Calculations on monoclinic ordered SiSe1.5S0.5 (C2) with PBEsol+D3(BJ) yield an excess enthalpy over a mechanical mixture of I-42d SiS2 and I-42d SiSe2 of 4.506 meV atom⁻¹.